## gas-phase ligand exchange between TaHI4 and SiH4 to form TaH2I3 and SiH3I
ωB97X-D3(BJ) results
length of the first reactant's tantalum–iodine bond undergoing reaction: 2.59 Å
MBO of the reacting Ta–I bond in reactant 1: 1.26
Ta Hirshfeld charge (first reactant): 0.34 e
reacting Si-H bond distance in reactant 2: 1.48 Å
BO_Mayer(Si–H) of the reacting bond in reactant 2: 0.96
net atomic charge of Si in the second reactant from Hirshfeld analysis: 0.29 e